DFT results

- La12AgAl3 (P4/mmm): r²SCAN+SOC near-Fermi-level density of states (DOS, window half-width ≈ 0.4 eV) 1.182 states/eV per atom
- Nb$_{2}$Co$_{12}$P$_{7}$ (P$\bar{6}$): HISS near-Fermi-level density of states (DOS, window half-width ≈ 0.4 eV) 0.118 states/eV per atom, DOS spin polarization near E$_{F}$ 80.42 %, largest on-site spin moment 1.654 Bohr magnetons
- GaAl$_{2}$N$_{2}$As (P1), neutral vacancy on the As sublattice (V$_\text{As}$) (site 1 of 2), 24-site supercell: MS-PBEl near-Fermi-level density of states (DOS, window half-width ≈ 0.4 eV) 0.119 states/eV per atom
- orthorhombic Cu2GeSe3 (Imm2): DFT-LDA near-Fermi-level density of states (DOS, window half-width ≈ 0.4 eV) 0.201 states/eV per atom
- Au$_{5}$Ag$_{4}$In$_{2}$ (Pbam), neutral antisite Au on the In sublattice (Au$_\text{In}$), 44-site supercell: r2SCAN meta-GGA near-Fermi-level density of states (DOS, window half-width ≈ 0.4 eV) 0.276 states/eV per atom
- NbCo$_{4}$Pt (F$\bar{4}$3m), neutral antisite Pt on the Co sublattice (Pt$_\text{Co}$), 24-site supercell: r²SCAN+rVV10 near-Fermi-level density of states (DOS, window half-width ≈ 0.4 eV) 0.946 states/eV per atom, DOS spin polarization near E$_{F}$ -57.94 %, M$_{tot}$ per cell 24.17 Bohr magnetons, largest on-site spin moment 1.856 Bohr magnetons
- Cr$_{2}$NiB$_{2}$ (Immm): DFT (PBEsol) near-Fermi-level density of states (DOS, window half-width ≈ 0.4 eV) 0.630 states/eV per atom
- MgLaCuGa (F$\bar{4}$3m), Cd replacing Mg (Cd$_\text{Mg}$), 1/8 substitution: HSE06 hybrid DFT near-Fermi-level density of states (DOS, window half-width ≈ 0.4 eV) 0.358 states/eV per atom
- Sn$_{6}$GeSi$_{3}$ (P1), neutral vacancy on the Si sublattice (V$_\text{Si}$) (next to 1 Ge and 3 Si), 30-site supercell: HISS (remark: doubtful: a label or description may not fit the structure that was computed) near-Fermi-level density of states (DOS, window half-width ≈ 0.4 eV) 0.195 states/eV per atom
- Mg$_{2}$Pt$_{6}$B (P4/mmm), neutral Pt self-interstitial (Pt$_\text{i}$), 36-site supercell: r²SCAN+SOC near-Fermi-level density of states (DOS, window half-width ≈ 0.4 eV) 0.453 states/eV per atom
- gamma-Nb$_{4}$N$_{3}$, Co replacing Nb (Co$_\text{Nb}$) (4-fold site), x_Co = 25%: DFT (PBEsol) near-Fermi-level density of states (DOS, window half-width ≈ 0.4 eV) 0.707 states/eV per atom
- Fe$_{13}$Si$_{2}$ (C2/m): DFT (PBEsol) near-Fermi-level density of states (DOS, window half-width ≈ 0.4 eV) 0.855 states/eV per atom, DOS spin polarization near E$_{F}$ 22.29 %, largest on-site spin moment 2.306 Bohr magnetons